DFT results

DFT-HSE06 predicts that substitutional Pt (Pt_Si) in diamond cubic Si (charge -1, spin 1/2, about C1 symmetry, nucleus: Si with 4 Si at 2.35 to 2.36 Å, 5.97 Å from the atom with the most spin, mean of 2 alike) (remark: not the lowest state that a search found; the ground state is unsure) has a local spin population from Voronoi analysis of 0.032 electrons, a Ns↑ − Ns↓ in the atom's PAW sphere of 0.004 electrons, a p-orbital spin population in the atom's PAW sphere of 0.011 electrons and an integrated d spin density inside the atomic PAW sphere of 0.001 electrons.

r2SCAN on HSE06 geometries gives an O interstitial defect (Oᵢ) in 4H-SiC in P6₃mc (4H polytype, charge +1, spin 1/2, about Cs symmetry, nucleus: C with 4 Si at 1.85 to 1.90 Å, 2.78 Å from the atom with the most spin, mean of 2 alike) a local spin population from Voronoi analysis of 0.032 electrons.